Task: estimate the PBEsol result for Cr1 Sb1 (P6_3/mmc) (on the lattice of TiSb).
Answer: magnetization M 1.51 μB/atom

Q: What does PBEsol give for W3Ni (Pm-3m) (remark: without LO-TO splitting)?
A: The top zone-centre optical mode is 227 cm⁻¹.